First-principles data

* AlIn7PSb7 (space group Pm), Hg substitutional on In (site 6 of 7), 14.3% Hg doping: r²SCAN density of states within about 0.4 eV of the Fermi level 0.357 states/eV per atom
* Pt8Cr2V(001) (space group Immm), 5.8 Å thin film: GGA-PBEsol density of states within about 0.2 eV of the Fermi level 0.866 states/eV per atom, spin polarisation near the Fermi level 33.38 %, largest spin moment on one atom 2.842 μB
* Mg5SrTe2Se4 (space group C2): WC computed band gap 1.45 eV
* Al5CoCr (space group P4/mmm): r²SCAN lattice constant a 4.044 Å, lattice constant c 6.321 Å
* Nb, Al on a lattice site, substitution level 1/32: rev-vdW-DF2 density of states within about 0.4 eV of the Fermi level 1.316 states/eV per atom
* PtCo4Fe4 (space group Imm2): HSE computed band gap 0.00 eV
* Ir4TiLa2Ge3 (space group P-4m2): HSE density of states within about 0.4 eV of the Fermi level 0.474 states/eV per atom
* ZnMgS2(001) (space group Pnma), 13.7 Å thin film: HSE computed smallest direct gap 3.314 eV
* Ru2CaBaO8 (space group R-3), neutral interstitial H, pure-element reservoirs, 36-atom supercell: r2SCAN+D3(BJ)-ATM (remark: doubtful: it includes the strain energy of another functional's geometry) defect formation energy -0.56 eV
* Cu2Ti4O (space group Fd-3m), In substitutional on Cu, substitution level 1/8: GGA-PBEsol substitution energy 0.74 eV
* Ta2SnO6 (space group C2/m), (010) surface, 7.7 Å film: HISS electron affinity 2.47 eV
* PoGa2Se4(100) (space group I4/m), 7.5 Å thin film: HSE ionization potential 6.19 eV